Calculations on polar orthorhombic Hf0.5Zr0.5O2 (space group 29) with cation-site Tm at 12.5% and compensating O vacancies on 3.12% of the O sublattice (stress-free, one quasi-random Hf14Zr14Tm4O62 cell, uniform polarization reversal with oxygen crossing the cation planes, through Pbcm) with HSE06 on r2SCAN+rVV10 geometries (remark: 4f levels left out) yield a calculated E_g (at the transition state) of 4.80 eV.

Calculations on Pca2₁ HfO2 with Mg on 3.12% and Ta on 6.25% of the cation sites (stress-free, one quasi-random Hf29Ta2MgO64 cell, uniform polarization reversal with oxygen crossing the cation planes, through Pbcm) with HSE06 on r2SCAN+rVV10 geometries yield a calculated E_g (at the transition state) of 5.32 eV.

Calculations on sphalerite-type Zn0.67Mg0.33O with La occupying 12.5% of the cation sublattice and compensating vacancies occupying 6.25% of it (stress-free, one quasi-random Zn23Mg16La6O48 cell) with HSE06 on r2SCAN+rVV10 geometries (remark: this method missed its lab check) yield a calculated E_g (counting any defect levels) of 3.53 eV.

Calculations on wurtzite-structure ZnO with 4.17% cation-site occupancy by zirconium and 4.17% charge-compensating metal-site vacancies (stress-free, one quasi-random Zn44Zr2O48 cell, uniform polarization reversal through the layered hexagonal structure) with HSE06 on r2SCAN+rVV10 geometries yield a calculated E_g (at the transition state) of 2.64 eV.